HSE06 predicts that Nb on W's site beside N on S's site in free-standing monolayer 2H-WS2 (remark: such sites, shapes and spins missed their lab check) has a shortest Nb–N bond length, charge state -1 of 2.03 Å, a net atomic charge of Nb from Bader analysis, charge state -1 of 1.80 e, a shortest N–W bond length, charge state -1 of 1.99 Å, a net atomic charge of N from Bader analysis, charge state -1 of -1.27 e, a net magnetic moment from spin at q = -2 of 0.0 μB and a shortest Nb–N bond length, charge state -2 of 2.05 Å. r²SCAN+rVV10 predicts that a Nb_B center in h-BN (space group P6₃/mmc, #194) has a d_min(Nb–N), q = +2 of 1.87 Å, a Nb off-site displacement, q = +2 of 1.07 Å, a d_min(Nb–N), q = +1 of 1.92 Å, a Nb off-site displacement, q = +1 of 1.19 Å, a d_min(Nb–N), q = 0 of 1.97 Å and a Nb off-site displacement, q = 0 of 1.27 Å. DD-RSH-CAM predicts that Nb on Al's site in wurtzite AlN (space group P63mc) has a d_min(Nb–N), q = -1 of 2.09 Å, a Nb off-site displacement, q = -1 of 0.20 Å, a d_min(Nb–N), q = -2 of 2.11 Å and a Nb off-site displacement, q = -2 of 0.22 Å. DD-RSH-CAM predicts that a Nb_Si center in α-Si₃N₄ (6c Wyckoff site, 4 N neighbors, mean distance 1.74 Å) has a d_min(Nb–N), q = -3 of 1.99 Å, a Nb off-site displacement, q = -3 of 0.37 Å, a d_min(Nb–N), q = -4 of 2.04 Å and a Nb off-site displacement, q = -4 of 0.44 Å.